First-principles data

WC predicts that LiCu2AgZrSe4 [P-42m] (remark: doubtful: it includes the strain energy of another functional's geometry) has a mixing enthalpy with respect to P-43m LiAg3ZrSe4 and P-43m LiCu3ZrSe4 of -18.20 meV per atom.